Simulation summary

| Crystal | Space group | Case | Functional | Remark | Result |
|---|---|---|---|---|---|
| CaLaCu4 | Imm2 | - | PET-OMat-S (machine-learned potential) | - | lowest optical phonon frequency at Γ (imaginary shown as negative) 67.65 cm⁻¹ |
| Li2InGaO4 | I-4 | at p = 6 GPa | HSE06 | - | change in cell volume -6.058 % |
| Hf4CN3 | P-3m1 | - | PBEsol | - | formation energy per atom -1.6 eV per atom |
| ZrIrCu | Cmcm | - | HSE06 | without LO-TO splitting | highest phonon wavenumber at q = 0 (without LO–TO splitting) 233 cm⁻¹ |
| TiNbMoCu | F-43m | (001) plane strained biaxially by +1% | PET-MAD-S 1.6 (machine-learned potential) | - | lowest optical phonon frequency at Γ (imaginary shown as negative) 165.5 cm⁻¹ |
| Rb2Li2CaZnSe4 | C222 | [010]–[001] shear strain: +1.12% | r2SCAN | - | lowest optical phonon frequency at Γ (imaginary shown as negative) 45.06 cm⁻¹; ε∞ (isotropic average) 4.022; direction-averaged n(0) 2.006 |
| Sc2HfCu | P4/mmm | +1% uniaxial strain parallel to [001] | HSE06 | - | V/N 21 Å3/atom |
| RuAgBi2O6 | R3 | - | SevenNet-l3i5 (machine-learned potential) | - | compression modulus 64 GPa |
| Ca2PtGaO6 | R-3 | at p = 16 GPa | r2SCAN | - | V/N 10 Å3/atom |
| anti-NiAs-type niobium nitride | - | -1.6% uniaxial strain parallel to [0001] | LDA | without LO-TO splitting | highest phonon wavenumber at q = 0 (without LO–TO splitting) 697 cm⁻¹ |
| ScPdSn | F-43m | - | LDA | - | lowest optical phonon frequency at Γ (imaginary shown as negative) 160.8 cm⁻¹ |
| InAl4N5 | Imm2 | - | PBEsol | doubtful | hole eff. mass (directional harmonic avg.) 1.084 mₑ |